DFT results

a free-standing (111) film of 4 cation layers cut from polar orthorhombic (Pca21) ZrO2 (polar axis c, with 4 H2O taken up on each face and 1 × (H⁺ taken off on the positive face and H⁺ added on the negative face) per 46 Å² cell) was studied in r2SCAN+rVV10 (remark: not checked against measurements), where its change from the bulk in the spacing between cation layers 1 and 2 (counted from the polarization's positive face) equals -0.6 %, its change from the bulk in the spacing between cation layers 2 and 3 (counted from the polarization's positive face) equals -0.3 % and its change from the bulk in the spacing between cation layers 3 and 4 (counted from the polarization's positive face) equals -0.4 %.